DFT results

NbH* + * → Nb* + H* on Si-terminated NbSi$_2$(10$\bar{1}$2), with * a surface site
functional: harmonic transition-state theory on rev-vdW-DF2
remark: this method missed its lab check on barriers; the surface itself rearranges
log10 k$_{fwd}$ (s⁻¹) at 200 °C: 8.5
log10 k$_{fwd}$ (s⁻¹) at 300 °C: 9.3
log10 k$_{fwd}$ (s⁻¹) at 400 °C: 9.9
base-10 logarithm of the per-site reverse rate constant in s⁻¹ at 300 °C and unit coverages: 8.9